Calculations on Sn3Mo2Sc4C3 (C2/c, #15) with r²SCAN yield a first-neighbor distance r(Mo–C) of 2.10 Å, a first-neighbor distance r(Sc–C) of 2.28 Å, a first-neighbor distance r(Mo–Sn) of 3.00 Å and a d_NN(Sn–Sn) of 3.01 Å. With r2SCAN+U, we obtain for Fe2Ti3P6O24Te (P1) a first-neighbor distance r(P–O) of 1.50 Å, a first-neighbor distance r(Ti–O) of 1.89 Å, a first-neighbor distance r(Fe–O) of 2.08 Å and a first-neighbor distance r(O–Te) of 2.09 Å. Calculations on Np2CsO7 (Pm, #6) with r2SCAN+U yield a first-neighbor distance r(Np–O) of 1.80 Å and a first-neighbor distance r(Cs–O) of 2.98 Å. With r²SCAN, we obtain for Al6Ni2Y3 (Im-3m, #229) a first-neighbor distance r(Ni–Al) of 2.54 Å and a first-neighbor distance r(Y–Al) of 3.09 Å. With r²SCAN, we obtain for GaNi7As2Te2 (I4/mmm, #139) a first-neighbor distance r(Ni–As) of 2.30 Å, a first-neighbor distance r(Ni–Ga) of 2.50 Å, a d_NN(Ni–Ni) of 2.50 Å and a first-neighbor distance r(Ni–Te) of 2.57 Å. Calculations on PaBi2Cs2Te6 (C2/m, #12) with r2SCAN+rVV10 yield a first-neighbor distance r(Pa–Te) of 3.11 Å, a first-neighbor distance r(Bi–Te) of 3.14 Å and a first-neighbor distance r(Cs–Te) of 3.80 Å. Calculations on C10H12F6NO2P (P-1, #2) with r2SCAN+rVV10 yield a first-neighbor distance r(H–O) of 0.97 Å, a first-neighbor distance r(C–H) of 1.08 Å, a first-neighbor distance r(C–N) of 1.33 Å, a first-neighbor distance r(C–O) of 1.34 Å, a d_NN(C–C) of 1.37 Å and a first-neighbor distance r(P–F) of 1.61 Å. With r²SCAN, we obtain for AuY2Se (Cmcm, #63) a first-neighbor distance r(Y–Se) of 2.91 Å and a first-neighbor distance r(Y–Au) of 2.95 Å.